First-principles data

transition-state theory on ωB97M-V//r²SCAN+rVV10 predicts that the reaction O-H* + Zr(NMe2)4 → O-Zr(NMe2)3* + HNMe2 (with further changes of bonds; Zr(NMe2)4 = tetrakis(dimethylamido)zirconium) on non-crystalline SiO<sub>2</sub> with 4.1 surface OH groups per square nanometer (1.45 nm² cell, gas at 10 Pa) (remark: r2SCAN+rVV10 missed its lab check on sticking probabilities; an upper limit; no saddle was found; one patch of a glass that a learned potential made; the slab has a lower form) has a log10 of the reaction probability per collision (250 °C) of 0.0. transition-state theory on optB88-vdW//r²SCAN+rVV10 gives the reaction [C4H9O3P]H* + MoO2Cl2 → [C4H9O3P]MoO2Cl* + HCl at a full inhibitor layer of butylphosphonic acid (bound by BuPO3H2 + OH* → PC4H10O3* + H2O; 5.4 per nm²), less one molecule per cell, on amorphous Al2O3 with 7.2 OH per nm² (1.11 nm² cell, gas at 10 Pa) (remark: not checked against measurements; no saddle was found; one patch of a glass that a learned potential made; the products lie above the transition state; the reference layer relaxed to a lower form; the slab has a lower form; with estimated vibrations) a log10 of the reaction probability per collision (400 °C) of -1.7.